r²SCAN run on CoNiO₅P (C2/c) finished: maximum local moment m_max = 2.80 μB, saturation magnetization = 0.00 T, energy by which FM order is favored over the best competing order = -23 meV per magnetic atom
r²SCAN+rVV10 run on Be9B2C2 (P4/mmm) finished: ΔHf = 0.01 eV per atom
r²SCAN+U run on Cs₃FeO₅ (I4/mcm) finished: density ρ = 4.55 g cm⁻³
HSE run on Se₃Th (P2₁/m) finished: calculated minimum vertical gap between the valence and conduction bands = 1.92 eV